HSE06 gives the N–Fe complex (N_i–Fe_Ga) in wurtzite GaN in #186 (charge +2, spin 2, about C1 symmetry, nucleus: Ga with 4 N at 1.93 to 1.96 Å, 3.18 Å from the atom with the most spin) (remark: may be spin-contaminated; the isotropic part lacks core polarization) a Fermi contact term for ⁶⁹Ga of 7.63 MHz and an anisotropic part (A∥ − a_iso)/2 of the ⁶⁹Ga hyperfine interaction of 1.27 MHz.